First-principles data

- Sr3LaPd4 (P4/mmm): DFT (r2SCAN) absorption cross section per particle volume (C$_{abs}$/V) for a small sphere immersed in water, 400 to 700 nm 27 μm²/μm³, absorption cross section per particle volume (C$_{abs}$/V) for a small sphere immersed in water, 700 to 1350 nm 5.6 μm²/μm³
- InBi$_2$ (No. 139): r²SCAN+rVV10 absorption cross section per particle volume (C$_{abs}$/V) for a small sphere immersed in water, 400 to 700 nm 8.3 μm²/μm³, absorption cross section per particle volume (C$_{abs}$/V) for a small sphere immersed in water, 700 to 1350 nm 3.0 μm²/μm³